Simulation summary

compound & symmetry & theory & density of states at the Fermi level [per eV per atom] \\
\hline
MnNbS4 & P2/m & r2SCAN+rVV10 & 0.34 \\
SrZn3Al2 & P6/mmm & r²SCAN & 0.27 \\
Y4COS2 & P2/m & r²SCAN & 0.31 \\
LaGa4Al2 & Immm & r²SCAN & 0.13 \\
Ta3Mo2Pt & P4/mmm & r²SCAN & 0.58 \\
CuPd2S4 & Cmmm & r²SCAN & 0.18 \\
VFe4Pd5 & P4/mmm & r²SCAN & 0.70 \\
Zr7In3N2 & Cmmm & r²SCAN & 0.52 \\
W2Rh4Pt3 & C2/m & r²SCAN & 0.89 \\
LaCu2Si & P6_3/mmc & r²SCAN & 0.38 \\
ZrVFe & Amm2 & r²SCAN & 0.64 \\
CaSc4In5 & P4/mmm & r²SCAN & 0.58 \\
Sc2Ni3Ge5 & Cmc2_1 & r²SCAN & 0.34 \\
MgHfRh2 & P4/mmm & r²SCAN & 0.12 \\
ZrTiRh & Imma & r²SCAN & 0.75 \\
Co2Rh3Ir4 & C2/m & r²SCAN & 1.05 \\
La5Ni2Al & I4/mcm & r²SCAN & 0.81 \\
Ca2Zn5Ga & Cmcm & r²SCAN & 0.48 \\
La4Pd12Cu & Im-3m & r²SCAN & 0.22 \\
LaMg4Pt & Pmma & r²SCAN & 0.69 \\
WRh6Pt & C2/m & r²SCAN & 1.18 \\
MnCu6Ge2 & C2/m & r²SCAN & 0.32 \\
Ni2RhPt6 & C2/m & r²SCAN & 0.72 \\
ScCuAl2 & Cmcm & r²SCAN & 0.44 \\